crystal, case, functional, remark, O 1s BE shift (initial state only) vs. mean O BE of the defect-free film [eV], initial-state O 1s core-level binding energy shift relative to the same atom in the defect-free structure [eV]
amorphous InGaZnO4, "O atom (bonded to 3 Ga; 2.61 Å from the defect) at an O vacancy holding two H (charge +2; as one H on metal and a hydroxyl; the missing O was bonded to 1 In and 2 Ga; nearest metals Ga at 1.9 Å, Ga at 2.1 Å, In at 2.3 Å, Zn at 2.9 Å and Zn at 3.1 Å)", DFT-r2SCAN, "not checked against measurements; a learned potential made the glass; includes a lasting rearrangement of the glass; without the cell's charged background, about 0.2 eV higher per unit of positive charge; with the core hole its sign may differ", 0.05, -0.03